At the PBE0-D3(BJ) on r2SCAN+rVV10 geometries level, the reaction Si-O + HCl → Si-Cl + H-O of one molecule with one Si-O bond in carbon-doped oxide (SiCOH) with one CH3 for every three Si (amorphous Si₃₀C₁₀O₅₅H₃₀ model) (for one reaction site picked to give a low-energy product, where O joining 2 Si at 151° is displaced from Si bonded to 3 O and 1 C, breaking a 1.63 Å bond) (remark: the same calculation in r2SCAN+rVV10 missed its lab check on reaction energies; the glass is a bond-switching model) shows a ΔE_r with respect to the isolated gas molecule and the empty glass host (exothermic if < 0) of -0.44 eV.

According to LAK with a full core hole on r2SCAN geometries, an O atom (neighbours Ga at 1.84 Å (which has 4 O), In at 2.08 Å (5 O), In at 2.13 Å (5 O); 2.16 Å from the defect) at an O vacancy (charge +2; the missing O was bonded to 4 In; nearest metals In at 2.3 Å, In at 2.3 Å, In at 2.5 Å, In at 3.0 Å and In at 3.2 Å) in indium gallium oxide (amorphous, 3 In per 1 Ga) (broadening width 1 eV, energies corrected to reproduce the experimental peak in ZnO) (remark: such values missed their lab check; a learned potential made the glass; includes a lasting rearrangement of the glass) has an onset energy of the oxygen K-edge NEXAFS spectrum at the 0.25 Mb level of 531.86 eV, a center of gravity of the O K-edge absorption from 528 to 548 eV of 538.19 eV, an oxygen K-edge absorption peak energy (1st of 2 peaks) of 536.2 eV and an energy of the 2nd of 2 maxima in the oxygen K-edge X-ray absorption spectrum of 543.8 eV.

At the r²SCAN level, an O atom (bonded to 1 In, 2 Ga and 1 Zn; to 1 In, 1 Ga and 1 Zn without the defect; 3.43 Å from the defect) at an O vacancy (charge +2; the missing O was bonded to 3 In; nearest metals In at 2.2 Å, In at 2.3 Å, In at 2.4 Å, Zn at 2.8 Å and Ga at 3.4 Å) in amorphous InGaZnO₄ quenched at 3 K/ps (remark: not checked against measurements; a learned potential made the glass; includes a lasting rearrangement of the glass; without the cell's charged background, about 0.2 eV higher per unit of positive charge; with the core hole its sign may differ) shows an initial-state O 1s core-level binding energy shift relative to the O average in the defect-free film of -0.42 eV and an initial-state oxygen 1s core-electron binding energy minus that of the same atom without the defect of -0.07 eV.

At the r2SCAN + T-matrix and Boltzmann transport level, In at the B position in cubic boron arsenide [F4̄3m, No. 216] (zero net charge) (remark: this method missed its lab check) shows a defect density required to reduce the lattice thermal conductivity by 10% at room temperature of 4.7e+17 cm^-3 and a defect density required to reduce the lattice thermal conductivity by 50% at room temperature of 5e+18 cm^-3.